adsorbed CH4 on θ-phase TaN(0001) with every next-layer N site taken by NH, associative (non-dissociative) adsorption at 1.12 nm⁻² / r²SCAN+rVV10 (remark: an idealized termination) / surface distortion energy 0.00 eV / adsorbate deformation energy 0.00 eV / adsorbate-slab interaction energy, excluding deformation energies -0.15 eV / nonlocal correlation contribution to the adsorption energy (dispersion) -0.11 eV / ΔE_ZPE on adsorption 0.03 eV / highest harmonic wavenumber of the adsorbate 3143 1/cm
SiMe3Cl adsorbed on bare Ge(100), with buckled dimers (p(2×2)), coverage 0.78 per nm², intact / r²SCAN+rVV10 / surface distortion energy 0.05 eV / adsorbate deformation energy 0.05 eV / adsorbate-slab interaction energy, excluding deformation energies -0.71 eV / nonlocal correlation contribution to the adsorption energy (dispersion) -0.36 eV
adsorbed CF4 on bare W(110), associative (non-dissociative) adsorption at 0.88 nm⁻² / r²SCAN+rVV10 / surface distortion energy 0.00 eV / adsorbate deformation energy 0.00 eV / adsorbate-slab interaction energy, excluding deformation energies -0.22 eV / nonlocal correlation contribution to the adsorption energy (dispersion) -0.18 eV / ΔE_ZPE on adsorption 0.01 eV / highest harmonic wavenumber of the adsorbate 1243 1/cm
2,2,6,6-tetramethyl-3,5-heptanedione (enol) adsorbed on Si(100)-(2×1), with one Cl on each dimer atom, associative (non-dissociative) adsorption at 0.42 nm⁻² / r²SCAN+rVV10 / surface distortion energy 0.01 eV / adsorbate deformation energy 0.02 eV / adsorbate-slab interaction energy, excluding deformation energies -0.57 eV / nonlocal correlation contribution to the adsorption energy (dispersion) -0.41 eV
EtNH2 adsorbed on bare α-Al2O3(0001), associative (non-dissociative) adsorption at 0.73 nm⁻² / r²SCAN+rVV10 / surface distortion energy 0.32 eV / adsorbate deformation energy 0.04 eV / adsorbate-slab interaction energy, excluding deformation energies -2.51 eV / nonlocal correlation contribution to the adsorption energy (dispersion) -0.25 eV
HF adsorbate on a fluorinated wurtzite-type ZnO(10-10) slab, 11.9 F atoms/nm², associative (non-dissociative) adsorption at 0.75 nm⁻² / r²SCAN+rVV10 (remark: the surface is metastable, as it has a lower form; at best metastable, as a reacted form is lower in r2SCAN+rVV10) / surface distortion energy 0.32 eV / adsorbate deformation energy 0.06 eV / adsorbate-slab interaction energy, excluding deformation energies -0.99 eV / nonlocal correlation contribution to the adsorption energy (dispersion) -0.12 eV / ΔE_ZPE on adsorption 0.08 eV / highest harmonic wavenumber of the adsorbate 3156 1/cm
adsorbed HCl on an isolated S-deficient MoS2 monolayer, one out of every 16 upper-face S atoms being absent, associative (non-dissociative) adsorption at 0.72 nm⁻² / r²SCAN+rVV10 / surface distortion energy 0.00 eV / adsorbate deformation energy 0.01 eV / adsorbate-slab interaction energy, excluding deformation energies -0.25 eV / nonlocal correlation contribution to the adsorption energy (dispersion) -0.14 eV / ΔE_ZPE on adsorption 0.02 eV / highest harmonic wavenumber of the adsorbate 2748 1/cm
NEt3 adsorbed on bare Ru(0001), associative (non-dissociative) adsorption at 0.99 nm⁻² / r²SCAN+rVV10 / surface distortion energy 0.10 eV / adsorbate deformation energy 0.28 eV / adsorbate-slab interaction energy, excluding deformation energies -1.92 eV / nonlocal correlation contribution to the adsorption energy (dispersion) -0.78 eV
SiH2(NEt2)2 adsorbed on bare bixbyite Y2O3(111), associative (non-dissociative) adsorption at 0.52 nm⁻² / r²SCAN+rVV10 / surface distortion energy 0.48 eV / adsorbate deformation energy 2.00 eV / adsorbate-slab interaction energy, excluding deformation energies -4.86 eV / nonlocal correlation contribution to the adsorption energy (dispersion) -0.76 eV
SiH3(NMe2) adsorbed on hydroxylated monoclinic HfO2(-111), with 2.3 terminal OH, 2.3 bridging OH and 2.3 H2O per nm², associative (non-dissociative) adsorption at 0.76 nm⁻² / r²SCAN+rVV10 / surface distortion energy 2.40 eV / adsorbate deformation energy 2.79 eV / adsorbate-slab interaction energy, excluding deformation energies -6.20 eV / nonlocal correlation contribution to the adsorption energy (dispersion) -0.56 eV
SiMe2Cl2 adsorbed on bare NiAl(110), coverage 1.08 per nm², intact / r²SCAN+rVV10 (remark: at best metastable, as a reacted form is lower in r2SCAN+rVV10) / surface distortion energy 0.00 eV / adsorbate deformation energy 0.00 eV / adsorbate-slab interaction energy, excluding deformation energies -0.42 eV / nonlocal correlation contribution to the adsorption energy (dispersion) -0.30 eV
methyl alcohol adsorbed on a bare (100)-oriented TiN substrate, associative (non-dissociative) adsorption at 0.86 nm⁻² / r²SCAN+rVV10 (remark: the program warned about an electronic state) / surface distortion energy 0.05 eV / adsorbate deformation energy 0.01 eV / adsorbate-slab interaction energy, excluding deformation energies -0.90 eV / nonlocal correlation contribution to the adsorption energy (dispersion) -0.21 eV / ΔE_ZPE on adsorption 0.06 eV / highest harmonic wavenumber of the adsorbate 3694 1/cm
octafluorocyclobutane adsorbed on 4H-SiC(0001), with one OH on each top Si atom, associative (non-dissociative) adsorption at 1.02 nm⁻² / r²SCAN+rVV10 (remark: an idealized termination) / surface distortion energy 0.01 eV / adsorbate deformation energy 0.01 eV / adsorbate-slab interaction energy, excluding deformation energies -0.41 eV / nonlocal correlation contribution to the adsorption energy (dispersion) -0.27 eV
PhSH adsorbed on α-cristobalite SiO2(101) with 4.9 single silanols per nm², associative (non-dissociative) adsorption at 0.61 nm⁻² / r²SCAN+rVV10 / surface distortion energy 0.14 eV / adsorbate deformation energy 0.01 eV / adsorbate-slab interaction energy, excluding deformation energies -0.87 eV / nonlocal correlation contribution to the adsorption energy (dispersion) -0.32 eV
HfCp(NMe2)3 adsorbed on β-Si3N4(0001) with 6.0 NH2 and 6.0 NH per nm², associative (non-dissociative) adsorption at 0.67 nm⁻² / r²SCAN+rVV10 / surface distortion energy 0.02 eV / adsorbate deformation energy 0.03 eV / adsorbate-slab interaction energy, excluding deformation energies -0.84 eV / nonlocal correlation contribution to the adsorption energy (dispersion) -0.53 eV
Sb(NMe2)3 adsorbed on bare Cu(111), associative (non-dissociative) adsorption at 1.14 nm⁻² / r²SCAN+rVV10 / surface distortion energy 0.22 eV / adsorbate deformation energy 3.01 eV / adsorbate-slab interaction energy, excluding deformation energies -5.21 eV / nonlocal correlation contribution to the adsorption energy (dispersion) -1.02 eV
BF3 adsorbed on hydroxylated monoclinic ZrO2(-111), with 4.5 bridging OH per nm², coverage 0.75 per nm², intact / r²SCAN+rVV10 (remark: a bond of the surface opens) / surface distortion energy 0.63 eV / adsorbate deformation energy 2.08 eV / adsorbate-slab interaction energy, excluding deformation energies -5.00 eV / nonlocal correlation contribution to the adsorption energy (dispersion) -0.30 eV / ΔE_ZPE on adsorption 0.03 eV / highest harmonic wavenumber of the adsorbate 1175 1/cm
BCl3 adsorbate on a clean InP(110) substrate, associative (non-dissociative) adsorption at 0.68 nm⁻² / r²SCAN+rVV10 / surface distortion energy 0.41 eV / adsorbate deformation energy 1.87 eV / adsorbate-slab interaction energy, excluding deformation energies -3.73 eV / nonlocal correlation contribution to the adsorption energy (dispersion) -0.34 eV / ΔE_ZPE on adsorption 0.00 eV / highest harmonic wavenumber of the adsorbate 733 1/cm
adsorbed SiCl2 on bare Rh(111), associative (non-dissociative) adsorption at 1.01 nm⁻² / r²SCAN+rVV10 (remark: at best metastable, as a reacted form is lower in r2SCAN+rVV10) / surface distortion energy 0.13 eV / adsorbate deformation energy 0.06 eV / adsorbate-slab interaction energy, excluding deformation energies -4.16 eV / nonlocal correlation contribution to the adsorption energy (dispersion) -0.42 eV / ΔE_ZPE on adsorption 0.04 eV / highest harmonic wavenumber of the adsorbate 581 1/cm
NH3 adsorbate on a clean IrO2(110) substrate, associative (non-dissociative) adsorption at 0.83 nm⁻² / r²SCAN+rVV10 (remark: the thin slab distorts) / surface distortion energy 0.10 eV / adsorbate deformation energy 0.02 eV / adsorbate-slab interaction energy, excluding deformation energies -2.76 eV / nonlocal correlation contribution to the adsorption energy (dispersion) -0.19 eV / ΔE_ZPE on adsorption 0.15 eV / highest harmonic wavenumber of the adsorbate 3527 1/cm
BuPO3H2 adsorbed on Mo(110), with half a layer of O in threefold hollows (2×1), associative (non-dissociative) adsorption at 0.55 nm⁻² / r²SCAN+rVV10 (remark: at best metastable, as a reacted form is lower in r2SCAN+rVV10) / surface distortion energy 0.25 eV / adsorbate deformation energy 0.72 eV / adsorbate-slab interaction energy, excluding deformation energies -3.43 eV / nonlocal correlation contribution to the adsorption energy (dispersion) -0.72 eV
CHF3 on unpassivated NiSi(010) in Pnma notation (short axis = b), associative (non-dissociative) adsorption at 0.89 nm⁻² / r²SCAN+rVV10 (remark: the thin slab distorts; the surface is metastable, as it has a lower form) / surface distortion energy 0.00 eV / adsorbate deformation energy 0.00 eV / adsorbate-slab interaction energy, excluding deformation energies -0.27 eV / nonlocal correlation contribution to the adsorption energy (dispersion) -0.16 eV / ΔE_ZPE on adsorption 0.01 eV / highest harmonic wavenumber of the adsorbate 3084 1/cm
Hf(NMe2)4 adsorbed on chlorinated rutile TiO2(110), with 2.6 terminal Cl and 2.6 bridging Cl per nm², associative (non-dissociative) adsorption at 0.87 nm⁻² / r²SCAN+rVV10 (remark: partly dissociated, with a bond stretched by over 18%; the gap nearly closes, so it's sensitive to the cell and method; at best metastable, as a reacted form is lower in r2SCAN+rVV10) / surface distortion energy 2.24 eV / adsorbate deformation energy 2.39 eV / adsorbate-slab interaction energy, excluding deformation energies -6.08 eV / nonlocal correlation contribution to the adsorption energy (dispersion) -1.07 eV
adsorbed atomic Cl on GaAs(110) with all top Ga sites OH-terminated and all top As sites H-terminated (one per site), 0.74 adsorbates per nm² / r²SCAN+rVV10 (remark: a bond of the surface opens) / surface distortion energy 2.36 eV / adsorbate-slab interaction energy, excluding deformation energies -4.89 eV / nonlocal correlation contribution to the adsorption energy (dispersion) -0.06 eV / ΔE_ZPE on adsorption 0.03 eV / highest harmonic wavenumber of the adsorbate 368 1/cm
octafluorocyclobutane adsorbed on bare Co(0001), associative (non-dissociative) adsorption at 1.19 nm⁻² / r²SCAN+rVV10 / surface distortion energy 0.00 eV / adsorbate deformation energy 0.01 eV / adsorbate-slab interaction energy, excluding deformation energies -0.41 eV / nonlocal correlation contribution to the adsorption energy (dispersion) -0.34 eV
NH3 adsorbate on a clean Cu2O(111) substrate, associative (non-dissociative) adsorption at 0.81 nm⁻² / r²SCAN+rVV10 / surface distortion energy 0.41 eV / adsorbate deformation energy 0.01 eV / adsorbate-slab interaction energy, excluding deformation energies -2.03 eV / nonlocal correlation contribution to the adsorption energy (dispersion) -0.14 eV / ΔE_ZPE on adsorption 0.12 eV / highest harmonic wavenumber of the adsorbate 3531 1/cm
HNMe2 adsorbed on GaN(0001), with OH on three in four of the top Ga atoms and H2O on the rest, associative (non-dissociative) adsorption at 0.95 nm⁻² / r²SCAN+rVV10 (remark: the slab has an unscreened polarization field; the surface is metastable, as it has a lower form; at best metastable, as a reacted form is lower in r2SCAN+rVV10) / surface distortion energy 0.16 eV / adsorbate deformation energy 0.01 eV / adsorbate-slab interaction energy, excluding deformation energies -0.90 eV / nonlocal correlation contribution to the adsorption energy (dispersion) -0.23 eV